DFT results

| Formula | Case | Functional | Remark | Result |
|---|---|---|---|---|
| an isolated pair of neutral Zn and Lu atoms | lowest electronic state found, classical scattering by the repulsive part of the potential, by centre-of-mass energy | scalar-relativistic MP2 | not checked against measurements; less sure, as one determinant describes the pair poorly | transport cross section at 100 eV 4.28 Å² |
| bare monoclinic-phase ZrO₂ (1̄11) substrate | surface Zr atom (bonded to 6 O, and to N of the adsorbate; 0.9 Å below the adsorbate-free surface's top heavy atom; one of 2 alike) beside intact adsorbed Hf(NMe2)4, coverage 0.75 per nm² | HSE06 ΔSCF on r²SCAN+rVV10 geometries | its lab check passed, but had no case like this; its calibration, in a metal, may not carry over; less sure for a transition metal in a compound | BE(Zr 3d5/2) relative to E_vac of the surface prior to adsorption (single-line experimental calibration) 186.48 eV |